Calculated properties

1. Co3Pt3Ni2 in R3m, #160: EAM (force field) bulk modulus K 196 GPa
2. ordered BiTe0.5Se0.5 in P3m1, #156: PET-MAD-S 1.6+D3(BJ) (machine-learned potential) bulk modulus K 31 GPa
3. In3SbBi2 in P3m1, #156: revPBE bulk modulus K 30 GPa
4. ordered Sc0.6In0.4N in Immm, #71: MACE-MPA-0 (machine-learned potential) bulk modulus K 179 GPa